First-principles data

Task: estimate the SCAN+rVV10 result for a Ti atom occupying a Nb lattice site in WNbTa<sub>2</sub>C<sub>3</sub> [R3m, #160] (1 in every 4 substituted).
Answer: DOS within ~0.4 eV of E<sub>F</sub> 0.366 states/eV per atom

Task: estimate the DFT (LDA) result for a neutral native Mo interstitial in ReMoW<sub>2</sub>S<sub>8</sub> [Imm2, #44] (supercell size: 24 atoms) (remark: doubtful: the cells may differ in a second way, such as a distortion that only some of them made, so their differences needn't come from the stated change).
Answer: DOS within ~0.4 eV of E<sub>F</sub> 0.317 states/eV per atom

Q: What does DFT-r2SCAN give for a Co atom occupying a Cu lattice site (site 2 of 3) in AlCu<sub>4</sub>Ca<sub>2</sub>Ge<sub>3</sub> [C222, #21] (1 in every 12 substituted)?
A: The energy of substitution is 0.09 eV.

Q: What does WC give for a Sn<sub>2</sub>ZnSr(010) slab [P2<sub>1</sub>/m, #11] (9.0 Å thick film) (remark: doubtful: the reference from which the result counts may be unsound)?
A: The surface energy is 0.70 J/m^2.

Q: What does BEEF-vdW give for AlCoIrTi [F-43m, #216]?
A: The DOS within ~0.4 eV of E<sub>F</sub> is 0.442 states/eV per atom and the largest atomic spin magnetic moment is 0.988 μB.

Task: estimate the DFT-r2SCAN result for AlMoSr<sub>4</sub>O<sub>8</sub> [Cmmm, #65].
Answer: lattice constant a 5.405 Å, cell parameter along the b axis 12.65 Å and lattice constant c 5.459 Å

Task: estimate the optPBE-vdW result for an ordered Mg<sub>2.5</sub>Zn<sub>0.5</sub>Cu<sub>2</sub>(101) slab [P4/mmm, #123] (9.2 Å thick film) (remark: doubtful: it includes the strain energy of another functional's geometry).
Answer: surface energy 1.12 J/m^2

Q: What does PBEsol+SOC give for NpAsS [P4/nmm, #129] (remark: doubtful: differences from other cells or methods may come from unequal k-meshes, smearings or other settings)?
A: The net magnetization is 1.03 μB per atom.

Q: What does DFT-HSE06 give for a Mg<sub>2</sub>SrAs<sub>2</sub>(11-20) slab [P-3m1, #164] (8.8 Å thick film)?
A: The E<sub>vac</sub> − E<sub>VBM</sub> is 4.64 eV.

Q: What does DFT-PBEsol give for a RuLaGe<sub>3</sub>(100) slab [I4mm, #107] (6.6 Å thick film)?
A: The DOS within ~0.2 eV of E<sub>F</sub> is 0.551 states/eV per atom.

Task: estimate the HLE16 result for an atomically thin sheet of Ga<sub>2</sub>InTe<sub>3</sub> [Cm, #8] (number of layers: 2) (remark: doubtful).
Answer: E<sub>vac</sub> − E<sub>VBM</sub> 6.33 eV

Task: estimate the PET-OMat-S (machine-learned potential) result for a neutral Ge-on-B antisite in Cr5B2Ge [I4/mcm] (32-atom cell, from the pure elements).
Answer: formation enthalpy 2.87 eV

Task: estimate the vdW-DF-cx result for a Ca atom occupying an Ir lattice site in rutile IrO<sub>2</sub> (1 in every 8 substituted).
Answer: DOS within ~0.4 eV of E<sub>F</sub> 0.536 states/eV per atom

Task: estimate the DFT-PBEsol result for ordered RhIn<sub>0.2</sub>Al<sub>0.8</sub> [P4/mmm, #123].
Answer: minimum optical phonon frequency ω<sub>min</sub> at the Γ point (imaginary modes negative) 67.33 1/cm

Task: estimate the DFT-PBEsol result for Ti4CrN5 [R-3m].
Answer: DOS within ~0.4 eV of E<sub>F</sub> 0.438 states/eV per atom, spin polarisation of the electronic states near the Fermi level 4.65 % and largest atomic spin magnetic moment 1.894 μB

Task: estimate the DFT-HSE06 result for an InFrO<sub>2</sub>(110) slab [I-42d, #122] (11.2 Å thick film).
Answer: calculated band-gap energy 2.77 eV